Q: What does B3LYP-D4/C-PCM with no outer waters give for the uncharged aqueous species [Co(HO2)(H2O2)(O2)(H2O)3] (octahedral, quintet, ligand bound by 2 O and 1 OH, protonated at O ×2 and coordinated O; ligand, in any protonation state: peroxide) (remark: a ligand is largely a radical, so the oxidation state is only formal)?
A: The d(O–H) of the most positively charged hydrogen is 0.971 Å, the zero-point energy is 327.3 kJ/mol and the CN of Co is 6.

Task: estimate the B3LYP-D4/C-PCM with no outer waters result for the aqueous [Fe(C6H4O2)(H2O)4]⁺ ion (octahedral, sextet, ligand bound by 2 phenolic O; ligand, in any protonation state: catecholate) (remark: a ligand is largely a radical, so the oxidation state is only formal).
Answer: d(O–H) of the most positively charged hydrogen 0.971 Å, zero-point energy 481.6 kJ/mol and CN of Fe 6

Q: What does B3LYP-D4/C-PCM with no outer waters give for [B(C2O4)(OH)2]− in water (tetrahedral, singlet, ligand bound by 2 carboxyl O; ligand, in any protonation state: oxalate)?
A: The d(O–H) of the most positively charged hydrogen is 0.967 Å, the zero-point energy is 157.6 kJ/mol and the CN of B is 4.

Task: estimate the B3LYP-D4/C-PCM with no outer waters result for the uncharged aqueous species [MoO2(C2HO4)2(H2O)2] (distorted octahedral, singlet, ligand bound by 2 carboxyl O, protonated at carboxyl O ×2; ligand, in any protonation state: oxalate).
Answer: d(O–H) of the most positively charged hydrogen 0.981 Å, zero-point energy 348.2 kJ/mol and CN of Mo 6

Task: estimate the B3LYP-D4/C-PCM with no outer waters result for [CdF3(OH)]²⁻(aq) (singlet with a tetrahedral ligand arrangement).
Answer: d(O–H) of the most positively charged hydrogen 0.969 Å, zero-point energy 37.7 kJ/mol and CN of Cd 4

Q: What does B3LYP-D4/C-PCM with no outer waters give for the uncharged aqueous species [Au(C5H7O2)(H2O)] (linear, singlet, ligand bound by 1 C; ligand, in any protonation state: acetylacetonate)?
A: The d(O–H) of the most positively charged hydrogen is 0.973 Å, the zero-point energy is 354.9 kJ/mol and the CN of Au is 2.

Q: What does B3LYP-D4/C-PCM with no outer waters give for aqueous [V(OH)3(H2O)3] (octahedral, triplet)?
A: The d(O–H) of the most positively charged hydrogen is 0.971 Å, the zero-point energy is 293.8 kJ/mol and the CN of V is 6.

Q: What does B3LYP-D4/C-PCM with no outer waters give for the uncharged aqueous species [Sc(OH)3(H2O)3] (distorted octahedral, S = 0)?
A: The d(O–H) of the most positively charged hydrogen is 0.970 Å, the zero-point energy is 279.8 kJ/mol and the CN of Sc is 6.

Task: estimate the B3LYP-D4/C-PCM with no outer waters result for the uncharged aqueous species [Hf(NH3)(OH)4(H2O)] (distorted octahedral, S = 0).
Answer: d(O–H) of the most positively charged hydrogen 0.971 Å, zero-point energy 286.5 kJ/mol and CN of Hf 6

Q: What does B3LYP-D4/C-PCM with no outer waters give for aqueous [Fe(NO3)(H2O)5]⁺ (octahedral, quintet, ligand bound by 1 O; ligand, in any protonation state: nitrate)?
A: The d(O–H) of the most positively charged hydrogen is 0.971 Å, the zero-point energy is 360.5 kJ/mol and the CN of Fe is 6.

Task: estimate the B3LYP-D4/C-PCM with no outer waters result for Pd(OH)2(H2O)4²⁺ (aq) (oct., spin mult. 1).
Answer: d(O–H) of the most positively charged hydrogen 0.979 Å, zero-point energy 341.8 kJ/mol and CN of Pd 6

Task: estimate the B3LYP-D4/C-PCM with no outer waters result for [ZnCl3(H2O)]− in water (singlet with a tetrahedral ligand arrangement).
Answer: d(O–H) of the most positively charged hydrogen 0.972 Å, zero-point energy 71.8 kJ/mol and CN of Zn 4